Computed values

Calculations on Ca dopant on the Ga sublattice at the (10-10)-plane 180° domain wall in wurtzite GaN (the zigzag inversion boundary IDB*, charge -1, one defect per 99 Å² of wall, wall moving held flat) with r²SCAN on r²SCAN+rVV10 geometries (remark: not checked against measurements) yield a domain-wall motion barrier without the defect, for the same wall area of 3.418 eV.
Calculations on the Mo-on-Nb substitutional defect at the 180° ferroelectric domain wall parallel to (11-20) in R3c LiNbO3 (the Y wall, charge +1, defect at (0.5, 0.5, 0.5) of the non-polar parent's rhombohedral cell, one defect per 82 Å² of wall) with r²SCAN+rVV10 (remark: not checked against measurements) yield a domain-wall motion barrier without the defect, for the same wall area of 0.212 eV.
With HSE06 on r²SCAN+rVV10 geometries, we obtain for Gd_Hf–V_O complex at the 180° (010) domain wall in orthorhombic Pca2_1 HfO2 (with the tetragonal pattern reversed and the polar layers in register, which is locally Pbca, charge +1, defect at (0, 0, 0) and (0.25, -0.25, -0.25) of the non-polar parent's cell, 3-fold O site, one defect per 53 Å² of wall, wall moving with oxygen crossing the cation plane) (remark: not checked against measurements) a domain-wall motion barrier without the defect, for the same wall area of 0.930 eV.
Calculations on Mg_Hf at the 180° domain wall on (010) in polar orthorhombic Hf0.5Zr0.5O2 (space group Pca2_1) (with the tetragonal pattern reversed and the polar layers in register, which is locally Pbca, cations ordered in planes that alternate along c, charge -2, defect at (0, 0, 0) of the non-polar parent's cell, one defect per 53 Å² of wall, wall moving with oxygen crossing the cation plane) with r²SCAN+rVV10 (remark: not checked against measurements) yield a domain-wall motion barrier without the defect, for the same wall area of 0.743 eV.
Calculations on Y_Hf–V_O complex at the 180° (010) domain wall in orthorhombic Pca2_1 Hf0.5Zr0.5O2 (with the tetragonal pattern reversed and the polar layers in register, which is locally Pbca, cations ordered in planes that alternate along c, charge +1, defect at (0, 0, 0) and (0.25, -0.25, -0.25) of the non-polar parent's cell, 3-fold O site, one defect per 53 Å² of wall, wall moving with oxygen crossing the cation plane) with LDA on r²SCAN+rVV10 geometries (remark: not checked against measurements) yield a domain-wall motion barrier without the defect, for the same wall area of 0.766 eV.
Calculations on Ge in place of Al at the 180° domain wall on (11-20) in wurtzite AlN (the armchair inversion boundary, charge +1, one defect per 107 Å² of wall, wall moving held flat) with r²SCAN+rVV10 (remark: not checked against measurements) yield a domain-wall motion barrier without the defect, for the same wall area of 2.042 eV.
Calculations on an O-site vacancy at the (010)-plane 180° domain wall in Pca2₁ orthorhombic Hf0.5Zr0.5O2 (with the tetragonal pattern reversed and the polar layers in register, which is locally Pbca, cations ordered in planes that alternate along c, at +1% biaxial strain across the polar axis, charge +2, defect at (0.25, 0.75, 0.25) of the non-polar parent's cell, 3-fold O site, one defect per 53 Å² of wall, wall moving with oxygen crossing the cation plane) with HSE06 on r²SCAN+rVV10 geometries (remark: not checked against measurements) yield a domain-wall motion barrier without the defect, for the same wall area of 0.897 eV.
With PBEsol on r²SCAN+rVV10 geometries, we obtain for La in place of Hf paired with a vacancy of O at the 180° domain wall on (100) in polar orthorhombic (Pca21) HfO2 (with the tetragonal pattern kept and the polar layers in register, charge +1, defect at (0, 0, 0) and (0.25, -0.25, -0.25) of the non-polar parent's cell, 3-fold O site, one defect per 51 Å² of wall, wall moving with oxygen staying in its cation tetrahedron) (remark: not checked against measurements; depends on the cell's width) a domain-wall motion barrier without the defect, for the same wall area of 0.321 eV.
Calculations on substitutional F on the O site at the (101)-oriented head-to-tail 90° domain wall of tetragonal PbTiO3 (charge +1, defect at (0.5, 0, 0.5) of the non-polar parent's cell, one defect per 89 Å² of wall) with r²SCAN on r²SCAN+rVV10 geometries (remark: not checked against measurements; a lower bound) yield a domain-wall motion barrier without the defect, for the same wall area of 0.047 eV.
With HSE06 on r²SCAN+rVV10 geometries, we obtain for Mn in place of Ti paired with a vacancy of O at the 180° domain wall on (100) in tetragonal PbTiO3 (with a and b clamped to SrTiO3, charge 0, defect at (0.5, 0.5, 0.5) and (0.5, 0.5, 0) of the non-polar parent's cell, one defect per 65 Å² of wall, wall moving held flat) (remark: not checked against measurements; may not be converged with the cell's length) a domain-wall motion barrier without the defect, for the same wall area of 0.402 eV.
Calculations on an O-site vacancy at the (010)-plane 180° domain wall in Pca2₁ orthorhombic HfO2 (with the tetragonal pattern reversed and the polar layers in register, which is locally Pbca, charge +2, defect at (0.25, 0.75, 0.25) of the non-polar parent's cell, 3-fold O site, one defect per 106 Å² of wall, wall moving with oxygen crossing the cation plane) with PBEsol on r²SCAN+rVV10 geometries (remark: not checked against measurements) yield a domain-wall motion barrier without the defect, for the same wall area of 1.488 eV.
Calculations on Hf_Zr at the 180° domain wall on (100) in polar orthorhombic ZrO2 (space group Pca2_1) (with the tetragonal pattern kept and the polar layers in register, charge 0, defect at (0, 0, 0) of the non-polar parent's cell, one defect per 51 Å² of wall, wall moving with oxygen staying in its cation tetrahedron) with LDA on r²SCAN+rVV10 geometries (remark: not checked against measurements; depends on the cell's width) yield a domain-wall motion barrier without the defect, for the same wall area of 0.186 eV.
With HSE06 on r²SCAN+rVV10 geometries, we obtain for Si dopant on the Al sublattice at the (11-20)-plane 180° domain wall in wurtzite AlN (the armchair inversion boundary, charge +1, one defect per 107 Å² of wall, wall moving held flat) (remark: not checked against measurements) a domain-wall motion barrier without the defect, for the same wall area of 2.017 eV.
With r²SCAN+rVV10, we obtain for Nb dopant on the Ga sublattice at the (21-30)-plane 180° domain wall in wurtzite GaN (an IDB* with a kink every 2½ cells, whose step moves those kinks, charge +2, one defect per 87 Å² of wall) (remark: not checked against measurements) a domain-wall motion barrier without the defect, for the same wall area of 1.138 eV.
Calculations on Al_Hf–V_O complex at the 180° (100) domain wall in orthorhombic Pca2_1 Hf0.5Zr0.5O2 (with the tetragonal pattern reversed and the polar layers in register, cations ordered in planes that alternate along c, charge +1, defect at (0, 0, 0) and (-0.25, -0.25, -0.25) of the non-polar parent's cell, 3-fold O site, one defect per 51 Å² of wall, wall moving with oxygen crossing the cation plane) with r²SCAN on r²SCAN+rVV10 geometries (remark: not checked against measurements) yield a domain-wall motion barrier without the defect, for the same wall area of 0.105 eV.
With PBEsol on r²SCAN+rVV10 geometries, we obtain for H in place of N at the 180° domain wall on (11-20) in wurtzite AlN (the armchair inversion boundary, charge +2, one defect per 107 Å² of wall, wall moving held flat) (remark: not checked against measurements) a domain-wall motion barrier without the defect, for the same wall area of 1.873 eV.